DFT results

Compound  Space group  System  Method  Remark  E_form [eV/atom]  experiment
Zr3TiSe8  Pmm2  -  LDA  -  -1.0  -
ordered Si1.5Ge0.5C  C222_1, orthorhombic  -  GGA-PBE  -  0.2  -
monoclinic KO3Cl  -  -  GGA-PBEsol  -  -0.9  formation enthalpy = -391.4 kJ/mol (298 K)
BaIn4  I4/mmm, tetragonal  -  GGA-PBEsol  -  -0.4  -
Pb3HgS4  R-3m, rhombohedral  -  GGA-PBEsol  -  -0.4  -
In8P7As  Cm  -  GGA-PBEsol  -  -0.1  -
SnSiGe2  P2  -  LDA  -  0.2  -
In3Al2As4P  R3m, rhombohedral  -  GGA-PBE  -  -0.3  -
Ga5AlP3Sb3  P3m1, trigonal  -  GGA-PBE  -  -0.2  -
B1 NbC  -  -  SCAN  doubtful: it includes the strain energy of another functional's geometry  -0.6  formation enthalpy = -139.8 kJ/mol (NaCl type)
KZnCO3F  P-6m2, hexagonal  -  SevenNet-l3i5 (machine-learned potential)  -  -1.7  -
GeSiO4  I-4m2  -  MACE-MPA-0 (machine-learned potential)  -  -2.2  -
HfZrGeO6  P3m1  -  GGA-PBEsol  doubtful: it includes the strain energy of another functional's geometry  -2.7  -
B2 CoGa  -  -  vdW-DF-C09  doubtful: it includes the strain energy of another functional's geometry  -0.3  formation enthalpy = -71 kJ/mol (B2)
TaW2Re  F-43m, cubic  -  GGA-PBEsol  -  -0.1  -
ordered Sn0.5Si0.5C  P-6m2, hexagonal  -  rev-vdW-DF2  -  1.1  -
ScAlO3  Cm, monoclinic  -  GGA-PBE  doubtful: it includes the strain energy of another functional's geometry  -3.1  -
MnFeSb  P-62m, hexagonal  -  r²SCAN  -  0.1  -
Zr2VN3  C2/m, monoclinic  -  GGA-PBE  -  -1.7  -
MoOs2Al  Fm-3m, cubic  -  GGA-PBEsol  -  -0.1  -
TaCoIr  Imma, orthorhombic  -  GGA-PBEsol  -  -0.3  -
MnPt2Al  Fm-3m  -  GGA-PBEsol  -  -0.6  -
Fe2PbGeI2  -  sheet  GGA-PBE  -  0.2  -
LuMn6Al6  Immm, orthorhombic  -  GGA-PBE  -  -0.3  -
InGa4AlP6  Cm, monoclinic  -  GGA-PBE  doubtful: it includes the strain energy of another functional's geometry  -0.4  -
Si2CGe  P3m1  -  GGA-PBEsol  -  0.4  -
Sr2ZrTiO6  P4mm  -  GGA-PBE  -  -3.2  -
Ir3RhAl4  Im-3m, cubic  -  r²SCAN  -  -1.1  -
K2Ag8Te3Se3  Pmm2, orthorhombic  -  GGA-PBEsol  -  -0.3  -
InGa2Sb3  Imm2  -  PET-OMAD-S (machine-learned potential)  -  -0.1  -
NbSi2C3  P3m1  -  SevenNet-0 (machine-learned potential)  -  -0.1  -
Y3Sc2Al3N8  Cm, monoclinic  -  PET-OMat-S (machine-learned potential)  -  -1.5  -